First-principles data

## α-cristobalite SiO2(101) with 4.9 single Si-OH groups per nm², reaction O-Si(SiCl3)Cl2* + H2O + H2O → O-Si(SiCl3)Cl(OH)* + HCl + H2O (co-reactant's ligand exchange; following O-H* + Si2Cl6 → O-Si(SiCl3)Cl2* + HCl; the grafted Si is bonded to one O of the surface; SiCl3 = trichlorosilyl), surface supercell of 1.63 nm²
ωB97M-V//r2SCAN+rVV10 with a CCSD(T) cluster correction results
remark: not checked against measurements
co-adsorption energy of both molecules before reaction (negative if bound): -1.09 eV
reaction energy (from the separated reactants to the separated products): 0.03 eV
reaction energy (from the separated reactants to the adsorbed products, before desorption): -0.65 eV
desorption energy of both gaseous products: 0.68 eV

## single Ir adatom at an Ru-substituted B-type step of Ir(111), with every second edge atom replaced by Ru
transition-state theory on PBEsol results
remark: the same calculation in r2SCAN+rVV10 missed its lab check on barriers; the added element's arrangement is assumed
rate per path of descending the step by a hop (25 °C): 640000 s⁻¹
rate per path of descending the step by a hop (100 °C): 1.2e+07 s⁻¹
rate per path of descending the step by a hop (250 °C): 3.6e+08 s⁻¹
rate per path of descending the step by a hop (400 °C): 2.4e+09 s⁻¹

## Mo [Im-3m, No. 229], iron diffusion via vacancies, replacing molybdenum, with a molybdenum-site vacancy as its partner
RPBE on r2SCAN geometries results
remark: the same calculation in r2SCAN missed its lab check on differences between solutes
activation energy of diffusion with equilibrium vacancies: 3.81 eV
activation energy of diffusion at a fixed vacancy concentration: 1.02 eV

## amorphous HfO2 with 6.7 OH/nm², reaction MeSH → SMe* + H* (by S-H scission; MeSH = methanethiol), 1.19 nm² surface unit cell, gas-phase pressure of 10 Pa
transition-state theory on ωB97M-V//r2SCAN+rVV10 results
remark: r2SCAN+rVV10 missed its lab check on sticking probabilities; one patch of a glass that a learned potential made; other bonds change too; the product can fall back, so it assumes a further step that takes 1 s; with estimated vibrations
log10 of the net rate per site in s⁻¹, ignoring competing reactions (150 °C): -4.7
log10 of the net rate per site in s⁻¹, ignoring competing reactions (250 °C): -6.2
log10 of the net rate per site in s⁻¹, ignoring competing reactions (350 °C): -7.1
log10 of the net rate per site in s⁻¹, ignoring competing reactions (450 °C): -7.8

## β-Si3N4(0001) with a NH2 coverage of 6.0 nm⁻² and a NH coverage of 6.0 nm⁻², etch step (*N)2(*NH)Si(NH2) + HF(g) → (*N)2SiF(NH2)···*NH2 (HF adding across the Si-N back bond (to *NH), with a neighbouring group of the surface as the proton's relay), cell area 1.50 nm²
ωB97M-V//r2SCAN+rVV10 with a CCSD(T) cluster correction results
remark: not checked against measurements
adsorption energy before reaction (negative if bound): -0.64 eV
reaction energy (from the separated reactants to the product): 0.41 eV

## Ni adatom on Ni/Si-terminated fluorite NiSi2(110), unreconstructed surface
r2SCAN + transition-state theory with r2SCAN vibrations results
remark: this method missed its lab check on pure metals' adatoms; a lower path may exist; this ideal face wouldn't be stable in equilibrium
log10 of the defect's own diffusion coefficient in cm²/s at 300 °C (across [-110]): -15.1

## half-Heusler MgPdSb [F-43m, No. 216]
DFT-r2SCAN results
remark: not checked against measurements
squared Drude plasma energy: 39.5 eV²

## low-density a-InGaZnO4 model with ρ = 4.75 g·cm⁻³, O atom (bonded to 1 Ga and 2 Zn; 3.11 Å from the defect) at an O vacancy holding one H (charge +1; as H on metal; the missing O was bonded to 1 Ga and 3 Zn; nearest metals Ga at 1.7 Å, Zn at 2.0 Å, Zn at 2.3 Å, Zn at 2.6 Å and Ga at 3.8 Å)
DFT-r2SCAN results
remark: such values missed their lab check; a learned potential made the glass
quadrupole coupling C_Q of ¹⁷O: 3.73 MHz
field-gradient asymmetry η: 0.64